Computed values

| compound | system | method | remark | a_iso (27Al, atom with the most spin, q = +2) [MHz] |
|---|---|---|---|---|
| V_O with added H near the a-ZrO2/a-Al2O3 interface | 1.9 Å into the amorphous Al2O3 from interface 1 | hybrid DFT (HSE06) | one site in one model; the passivant doesn't stay bonded at the defect; this method missed its lab check | 603.9 |